Computed values

| formula | symmetry | case | method | remark | result |
|---|---|---|---|---|---|
| B-doped wurtzite Al0.67Sc0.33N with B on 16.7% of cation sites | - | stress-free, one quasi-random Al24Sc16B8N48 cell | HSE06 hybrid DFT | - | c-axis longitudinal acoustic velocity with piezoelectric stiffening 8.56 km s⁻¹ |
| reaction CH2CH(O)CHCH* + O* → CH2CH(O)CHC* + OH* on the Ir(111) surface | - | - | rev-vdW-DF2 | - | length of the breaking C-H bond in the transition state 1.36 angstrom; forming H-O bond distance at the TS 1.31 angstrom; absolute value of the transition-state imaginary frequency, frozen slab 1589 cm^-1; q_Bader(ads) at the TS -1.34 e; zero-point energy contribution to the forward activation barrier -0.14 eV |
| a-MoO3 with 4.1 OH/nm² (Mo native oxide model) | - | reaction O-H* + MoOF4 → O-MoOF3* + HF, 1.46 nm² cell | HSE06-D3(BJ)//r²SCAN+rVV10 | r2SCAN+rVV10 missed its lab check on barriers; a lower path may exist; from a constrained structure, not a true saddle; one patch of a glass that a learned potential made | ΔE‡ (from the adsorbed state) 0.69 eV; transition-state energy relative to the separated reactants -0.16 eV |
| calcium- and titanium-codoped wurtzite AlN, with 16.7% and 16.7% of cation sites occupied, respectively | - | (0001) film at +3% biaxial strain, one quasi-random Al32Ca8Ti8N48 cell | DFT-LDA | not checked against measurements | static dielectric constant in the c-plane, strain-clamped 11.26; static relative permittivity ε_r along c at constant strain 14.25 |
| a free-standing (001) film of 6 cation layers cut from tetragonal (P42/nmc) ZrO2 | - | indexed on a 3.6 × 3.6 × 5.2 Å cell, with 2 HF taken up on each face per 26 Å² cell | r²SCAN+rVV10 | not checked against measurements; it may have no barrier to the lower form; sensitive to the arrangement of H; only metastable | absolute difference in E_vac between the top and bottom surfaces 0.01 eV; ΔIP vs. bare film (bulk VBM reference, mean of both surfaces) -0.06 eV |
| Pca21-phase Hf0.5Zr0.5O2 doped with 6.25% La and 6.25% Ga (cation-site basis) and containing 3.12% compensating O vacancies (O-site basis) | - | stress-free, one quasi-random Hf14Zr14La2Ga2O62 cell, lowest unconstrained path found for polarization reversal in 32 formula units | r²SCAN+rVV10 | not checked against measurements; the path passes a structure below both polar states | ferroelectric switching barrier 10.1 meV per formula unit |
| (001) face of bare monoclinic HfO2 | - | ordered monolayer of the thiol C10H5F17S (R-SH → RS* + H*, R = 1H,1H,2H,2H-perfluorodecyl, H* on a surface anion), 3.79 molecules per nm², 1 per cell | rev-vdW-DF2 | not checked against measurements | energy change per molecule on reaction of the gas with the uncoated surface (negative if energy is released) -2.18 eV; reaction energy per unit area relative to the uncoated surface and gas-phase molecules (negative = favorable) -8.3 eV/nm² |
| gas-phase dissociation NiH(dmap)⁻ → NiH⁻ + dmap | - | dmap: 1-dimethylamino-2-propoxo | ωB97M-V//ωB97X-D3(BJ) | not checked against measurements; a ground state's spin is unsure | 0 K dissociation energy 4.12 eV |
| rutile (titanium dioxide) | - | aluminum–vacancy complex (Al_Ti–V_O), charge +2, spin 1/2, about C1 symmetry, nucleus: Al with 5 O at 1.77 to 1.92 Å, part of the defect, 1.92 Å from the atom with the most spin | r²SCAN on HSE06 geometries | - | e²qQ/h of ²⁷Al 6.74 MHz; Voronoi spin population of the atom -0.009 electrons |
| a-C:H with a hydrogen content of 36 at.% (simulation cell C96H54) | - | one NO molecule, at one cell's bottleneck, centred 1.56 Å from the nearest atom of the undisturbed glass, closest contact N to H 1.91 Å, at the transition state | r²SCAN+rVV10 | the glass is a bond-switching model; the search can miss sites where the gas takes an electron or reacts; the gas reacts beyond the saddle | highest harmonic frequency of the guest (host atoms fixed) 1830 cm^-1; 2nd highest guest harmonic frequency in the frozen-host approximation 380 cm^-1; 3rd highest harmonic frequency of the guest (host atoms fixed) 260 cm^-1; 4th highest guest harmonic frequency in the frozen-host approximation 210 cm^-1; 5th highest guest harmonic frequency in the frozen-host approximation 200 cm^-1 |
| CO adsorbed on Si-terminated tetragonal MoSi2(112) precovered with 2.4 Cl per nm² | - | 1.65 nm² cell | optB88-vdW//rev-vdW-DF2 | the same calculation in rev-vdW-DF2 missed its lab check on clean surfaces | binding energy to the surface (negative if bound) -1.01 eV |
| TiSi2 | Fddd | free-standing 1.24 nm thick (111) film, with a the shortest axis and c the longest, 20 atomic layers, both faces Si-terminated and cut 0.28 Å above the next Si layer, 300 K, current along [10-1] | PBEsol on rescaled r²SCAN geometries | not checked against measurements; partly reconstructed from the ideal cut | width-normalised ballistic conductance for a chemical potential shift of -0.2 eV 6.96 G₀/nm; width-normalised ballistic conductance for a chemical potential shift of -0.1 eV 6.46 G₀/nm; width-normalised ballistic conductance for a chemical potential shift of +0.1 eV 6.06 G₀/nm; width-normalised ballistic conductance for a chemical potential shift of +0.2 eV 5.44 G₀/nm |